Calculated properties

Within r2SCAN+D3(BJ), an In-for-Si substitution (6-fold site) in monoclinic ordered SnGe0.5Si1.5N4 (space group C2/m, #12) (substituted fraction x = 1/6) is found to have a calculated width of the largest electronic gap close to EF of 1.439 eV and a calculated energy gap between occupied and unoccupied states of 0.000 eV. A Mn-for-Rh substitution in monoclinic O4RhTa (space group P2/c, #13) (substituted fraction x = 1/4) was studied in DSH, where its calculated width of the largest electronic gap close to EF equals 2.661 eV, its calculated energy gap between occupied and unoccupied states equals 2.661 eV, its net spin magnetisation per cell equals 4 μ_B and its maximum spin magnetic moment on a single atom equals 3.668 μ_B.